[rev-vdW-DF2] loss of one Cl atom from adsorbed MoO2Cl2 to the Mo(321) surface, leaving MoO2Cl* and Cl*, at a boron precoverage of 16.2 atoms per nm², slab cell with a surface area of 1.11 nm² (remark: this method missed its lab check on clean surfaces' barriers; the barrier may be far too high, as the path may not begin at the reactant's lowest pose; the search may have missed a lower arrangement of the layer): E_TS − E(gas-phase reactant) = -2.76 eV
[r2SCAN+rVV10//rev-vdW-DF2] the reaction RhCl(PF3)2* → RhCl(PF3)* + PF3* on Rh(211) precovered with 7.9 O per nm², 1.78 nm² cell (remark: the same calculation in rev-vdW-DF2 missed its lab check on clean surfaces' barriers; the barrier may be far too high, as the path may not begin at the reactant's lowest pose; the layer rearranges into a higher form than its reference, and a lower one may exist; the slab's lower magnetic state isn't used): E_TS − E(gas-phase reactant) = -2.95 eV